| formula | space group | case | theory | remark | result |
|---|---|---|---|---|---|
| YAuGa6 | P4/mmm | neutral Y-on-Ga antisite (next to 5 Ga), 32-atom cell, from the pure elements | HSE06 | doubtful: it includes the strain energy of another functional's geometry | energy of formation 0.33 eV |
| Cd₃Se₂Te(010) | Fdd2 | film thickness 13.2 Å | mTASK | - | computed E_g 2.52 eV |
| AlLiSi₂O₆ | C222 | neutral V_O (2-fold site), 40-atom simulation cell, with respect to the elemental phases | GAM | doubtful: it includes the strain energy of another functional's geometry | energy of formation 5.46 eV |
| Sc-Pt-Al compound ScPtAl | Pnma | - | MS-B86bl | - | density of states within about 0.4 eV of the Fermi energy 0.505 states/eV per atom |